## orthorhombic NiGeS (No. 31)
r²SCAN results
formation energy: -0.42 eV/atom

## CsLi2TlBr4 (P-4m2)
r²SCAN results
formation energy: -1.60 eV/atom

## tetragonal Pd5AgSe (No. 123)
r2SCAN+rVV10 results
formation energy: -0.14 eV/atom

## GaSn7 (P-43m)
r²SCAN results
formation energy: 0.03 eV/atom

## orthorhombic KBr3 (No. 61)
r2SCAN+rVV10 results
formation energy: -1.02 eV/atom

## hexagonal BaCeN2 (No. 194)
r²SCAN results
formation energy: -1.28 eV/atom

## MoNiSi (Cmcm)
r²SCAN results
formation energy: -0.51 eV/atom

## cubic TaBe3B (No. 221)
r²SCAN results
formation energy: 0.43 eV/atom